In2Al2N3P (Pm), neutral aluminum vacancy (next to 3 N and 1 P), simulation box of 32 atoms by HSE12s → near-Fermi-level density of states (DOS, window half-width ≈ 0.4 eV) 0.196 states/eV per atom
CaRh6As4 (P-6m2), tin incorporated on the arsenic sublattice (9-fold site), 1/12 substitution by HSE03 → near-Fermi-level density of states (DOS, window half-width ≈ 0.4 eV) 0.383 states/eV per atom
MgAu5Bi (P4/mmm), neutral interstitial gold, simulation box of 28 atoms by LAK → near-Fermi-level density of states (DOS, window half-width ≈ 0.4 eV) 0.319 states/eV per atom
Nb2Mo3Se10, iron incorporated on the niobium sublattice (site 2 of 2) in a sheet, 1/4 substitution by r2SCAN → near-Fermi-level density of states (DOS, window half-width ≈ 0.4 eV) 0.141 states/eV per atom, spin polarisation near the Fermi level -7.21 %, net spin magnetization integrated over the cell 1 μ_B, maximum spin magnetic moment on a single atom 0.732 μ_B
gamma-CuTi-type TiAg, indium incorporated on the titanium sublattice, 1/16 substitution by vdW-DF-cx → near-Fermi-level density of states (DOS, window half-width ≈ 0.4 eV) 0.598 states/eV per atom
Ga5AlN3As3 (P3m1), silicon incorporated on the gallium sublattice (site 5 of 5), 1/15 substitution by SOGGA11 → near-Fermi-level density of states (DOS, window half-width ≈ 0.4 eV) 0.157 states/eV per atom
AuAg8In3 (P3m1) by HSE06 (remark: doubtful) → near-Fermi-level density of states (DOS, window half-width ≈ 0.4 eV) 0.201 states/eV per atom
YZrHCl (R3m), Sc substituting for Y, 1 in 7 by PBEsol → near-Fermi-level density of states (DOS, window half-width ≈ 0.4 eV) 0.874 states/eV per atom
CaCrNiAs2 (I-4m2), copper incorporated on the chromium sublattice, 1/5 substitution by r2SCAN+rVV10 (remark: doubtful) → near-Fermi-level density of states (DOS, window half-width ≈ 0.4 eV) 0.474 states/eV per atom, spin polarisation near the Fermi level 33.30 %, net spin magnetization integrated over the cell 6.649 μ_B, maximum spin magnetic moment on a single atom 2.604 μ_B
D024 TiPd3 (P63/mmc), antimony incorporated on the palladium sublattice (site 2 of 2), 1/36 substitution by r2SCAN → near-Fermi-level density of states (DOS, window half-width ≈ 0.4 eV) 0.687 states/eV per atom
MgRuIrSn (F-43m) by vdW-DF-cx → near-Fermi-level density of states (DOS, window half-width ≈ 0.4 eV) 0.482 states/eV per atom
PdNiGe (P4/nmm) by LDA → near-Fermi-level density of states (DOS, window half-width ≈ 0.4 eV) 0.225 states/eV per atom
Ti6Rh7Al16 (Fm-3m) by r2SCAN → near-Fermi-level density of states (DOS, window half-width ≈ 0.4 eV) 0.533 states/eV per atom
Ag3BiSe4 (I-42m), mercury incorporated on the silver sublattice (site 1 of 2), 1/12 substitution by r2SCAN+SOC → near-Fermi-level density of states (DOS, window half-width ≈ 0.4 eV) 0.505 states/eV per atom
L21 HfCu2Al, neutral copper antisite on the aluminum site, simulation box of 32 atoms by PBEsol → near-Fermi-level density of states (DOS, window half-width ≈ 0.4 eV) 0.275 states/eV per atom
Ca4CuGa (I422), neutral copper vacancy, simulation box of 24 atoms by r2SCAN → near-Fermi-level density of states (DOS, window half-width ≈ 0.4 eV) 0.823 states/eV per atom
HfW2TiO8 (Imm2), neutral hafnium antisite on the tungsten site (site 1 of 2), simulation box of 36 atoms by HISS → near-Fermi-level density of states (DOS, window half-width ≈ 0.4 eV) 0.151 states/eV per atom
La6YS8 (I4/mmm), neutral lanthanum vacancy, simulation box of 30 atoms by r2SCAN+D3(BJ)-ATM (remark: doubtful) → near-Fermi-level density of states (DOS, window half-width ≈ 0.4 eV) 0.372 states/eV per atom
Mg4YCu2 (R-3m), neutral C interstitial, 28-atom cell by r2SCAN → near-Fermi-level density of states (DOS, window half-width ≈ 0.4 eV) 0.358 states/eV per atom
modified-fluorite ruthenium dioxide, copper incorporated on the ruthenium sublattice, 1/8 substitution by r2SCAN+SOC → near-Fermi-level density of states (DOS, window half-width ≈ 0.4 eV) 0.567 states/eV per atom
Hf3Ti2W (Cmmm) by r2SCAN → near-Fermi-level density of states (DOS, window half-width ≈ 0.4 eV) 1.334 states/eV per atom
TaPt (P4/nmm), neutral tantalum vacancy, simulation box of 32 atoms by PBEsol → near-Fermi-level density of states (DOS, window half-width ≈ 0.4 eV) 0.565 states/eV per atom
CaRuBi2O8 (P2/m) by HSE06 → near-Fermi-level density of states (DOS, window half-width ≈ 0.4 eV) 0.206 states/eV per atom
RhPtPdSn (Pmmm) by BLYP → near-Fermi-level density of states (DOS, window half-width ≈ 0.4 eV) 0.798 states/eV per atom
AuGa2Se4 (P-42m), iron incorporated on the gallium sublattice, 1/8 substitution by r2SCAN → near-Fermi-level density of states (DOS, window half-width ≈ 0.4 eV) 0.367 states/eV per atom
Mg2HfGa5 (C2/m) by LDA (VWN) (remark: doubtful) → near-Fermi-level density of states (DOS, window half-width ≈ 0.4 eV) 0.383 states/eV per atom
Cu2CrSnS4 (P-42m) by N12 → near-Fermi-level density of states (DOS, window half-width ≈ 0.4 eV) 0.441 states/eV per atom, spin polarisation near the Fermi level 70.45 %, maximum spin magnetic moment on a single atom 3.337 μ_B
ZrTiWSi2 (Cmmm) by PBEsol → near-Fermi-level density of states (DOS, window half-width ≈ 0.4 eV) 0.427 states/eV per atom, polycrystalline shear modulus in the Voigt-Reuss-Hill approximation 121.6 GPa, VRH-averaged elastic modulus E 299.6 GPa, highest Gamma-point phonon wavenumber of the calculated cell 508.4 cm-1, mixing energy relative to Ti2WSi2 and Zr2WSi2 in the P4/mbm structure 25.03 meV per atom, Poisson's ratio (Hill) 0.232
La4Ni3Pb4 (R3), neutral nickel antisite on the lead site (7-fold site), simulation box of 33 atoms by r2SCAN → near-Fermi-level density of states (DOS, window half-width ≈ 0.4 eV) 0.691 states/eV per atom
Nb2C (diniobium carbide) (P-3m1), gold incorporated on the niobium sublattice, 1/18 substitution by PBEsol → near-Fermi-level density of states (DOS, window half-width ≈ 0.4 eV) 0.455 states/eV per atom
NbO-type molybdenum mononitride by MS-B86bl → near-Fermi-level density of states (DOS, window half-width ≈ 0.4 eV) 0.359 states/eV per atom
MnSe (R-3m), Sb substituting for Se (site 1 of 2), 1 in 12 by r2SCAN-L (remark: not the ground state) → near-Fermi-level density of states (DOS, window half-width ≈ 0.4 eV) 0.536 states/eV per atom, spin polarisation near the Fermi level 3.47 %, net spin magnetization integrated over the cell 51.07 μ_B, maximum spin magnetic moment on a single atom 4.094 μ_B